[r2SCAN] CdMg₂ZnS₄ in #156, P3m1-type order, 30% pairs of dissimilar atoms: energy relative to the P3m1 order with 20% unlike pairs = 0.062 meV/atom
[RPA@r²SCAN] Hf₂ZrSiC₄ in #156, P3m1-type order, 40% pairs of dissimilar atoms: energy relative to the P3m1 order with 20% unlike pairs = 0.188 meV/atom
[LAK] W₂MoSiC₄ in #156, P3m1-type order, 30% pairs of dissimilar atoms (remark: doubtful: it includes the strain energy of another functional's geometry): energy relative to the P3m1 order with 20% unlike pairs = 3.566 meV/atom
[PBEsol] MgCd2HgTe4 in P3m1, P3m1 order with 40% unlike pairs: energy relative to the P3m1 order with 20% unlike pairs = -0.930 meV/atom
[LAK] HfWSi₂C₄ in #156, P3m1-type order, 10% pairs of dissimilar atoms (remark: doubtful: it includes the strain energy of another functional's geometry): energy relative to the P3m1 order with 20% unlike pairs = -27.95 meV/atom
[r²SCAN+D3(BJ)] Y₂H₂BrI₃ in #164, P3̄m1-type order, 5% pairs of dissimilar atoms: energy relative to the P3m1 order with 20% unlike pairs = -0.100 meV/atom